{"compound": "Ag2ZnGeS4", "space_group": "I-42m", "measured": "band gap 2.5 eV (tetragonal)", "method": "LDA", "computed band gap [eV]": 0.45}
{"compound": "Ga3AlP3Sb", "space_group": "R3m", "method": "HISS", "computed band gap [eV]": 1.47}
{"compound": "BaGaGeF", "space_group": "P4/nmm", "method": "HSE03", "computed band gap [eV]": 0.00}
{"compound": "NaScS2", "space_group": "P-3m1", "method": "TASK", "computed band gap [eV]": 2.61}